Computed values

BaCaSb2Zn [Cmc2_1], T = 300 K; r2SCAN+rVV10; wavenumber below which vibrational modes carry 50% of the heat current 43 cm^-1; wavenumber below which vibrational modes carry 90% of the heat current 110 cm^-1
MgMnO3 [R-3], at 600 K; r2SCAN+U; wavenumber below which vibrational modes carry 50% of the heat current 117 cm^-1; wavenumber below which vibrational modes carry 90% of the heat current 303 cm^-1
Rh2O3(III)-type In2O3, T = 600 K; DFT-r2SCAN; wavenumber below which vibrational modes carry 50% of the heat current 62 cm^-1; wavenumber below which vibrational modes carry 90% of the heat current 159 cm^-1
As3Ba2Ta [Cmcm], T = 600 K; r2SCAN+rVV10; wavenumber below which vibrational modes carry 50% of the heat current 45 cm^-1; wavenumber below which vibrational modes carry 90% of the heat current 106 cm^-1
Cr4GaMnS8 [F-43m], T = 300 K; DFT-r2SCAN; wavenumber below which vibrational modes carry 50% of the heat current 60 cm^-1; wavenumber below which vibrational modes carry 90% of the heat current 150 cm^-1
ordered Ba1.5Ca0.5Sn [Ibam], T = 300 K; DFT-r2SCAN; wavenumber below which vibrational modes carry 50% of the heat current 25 cm^-1; wavenumber below which vibrational modes carry 90% of the heat current 94 cm^-1
K2MgSe6Zr2 [C2/m], T = 300 K; r2SCAN+rVV10; wavenumber below which vibrational modes carry 50% of the heat current 41 cm^-1; wavenumber below which vibrational modes carry 90% of the heat current 124 cm^-1
BaLa2O7Sc2 [P4_2/mnm], T = 600 K; DFT-r2SCAN; wavenumber below which vibrational modes carry 50% of the heat current 47 cm^-1; wavenumber below which vibrational modes carry 90% of the heat current 297 cm^-1
AgCe3GeS7 [P6_3], T = 600 K; DFT-r2SCAN; wavenumber below which vibrational modes carry 50% of the heat current 41 cm^-1; wavenumber below which vibrational modes carry 90% of the heat current 90 cm^-1
IO6PbRb [P6_322], T = 300 K; DFT-r2SCAN; wavenumber below which vibrational modes carry 50% of the heat current 42 cm^-1; wavenumber below which vibrational modes carry 90% of the heat current 128 cm^-1
Ba2O2S2Si [P2_1/m], T = 300 K; DFT-r2SCAN; wavenumber below which vibrational modes carry 50% of the heat current 39 cm^-1; wavenumber below which vibrational modes carry 90% of the heat current 114 cm^-1
In7RhGeO8 [F-43m], at 300 K; DFT-r2SCAN; wavenumber below which vibrational modes carry 50% of the heat current 42 cm^-1; wavenumber below which vibrational modes carry 90% of the heat current 116 cm^-1